Simulation summary

Within DFT (PBEsol), diffusion of the interstitial F in bulk θ-CuAl2 (remark: the same calculation in r2SCAN missed its lab check) is found to have a barrier to migration of 0.24 eV.

Within RPBE//rev-vdW-DF2, the reaction Mo((CH3)3CN)2(N(CH3)2)2* + H* → Mo((CH3)3CN)2(N(CH3)2)* + HN(CH3)2* on Si-terminated hexagonal MoSi2(10-11) (remark: this method puts whole depositions too far uphill) is found to have a reaction energy for separately adsorbed reactants and products of -1.83 eV.